{"formula": "hydroxylated (-111) surface of monoclinic HfO2 with 2.3 terminal and 2.3 bridging OH groups per nm²", "case": "surface Hf atom (bonded to 6 O, and to N of the adsorbate; 1.5 Å below the adsorbate-free surface's top heavy atom) beside the adsorbed product of the step O-H* + O-Zr(NMe2)3* → (O)2Zr(NMe2)2* + HNMe2 (earlier: Zr(NMe2)4 binds at O-H and loses NMe2 as HNMe2), areal coverage of 0.76 per square nanometer", "xc": "HSE06 ΔSCF on r²SCAN+rVV10 geometries", "remark": "its lab check passed, but had no case like this; the product may have lower forms; less sure for a transition metal in a compound", "Hf 4f7/2 relative binding energy (substrate line set to zero) [eV]": -0.07}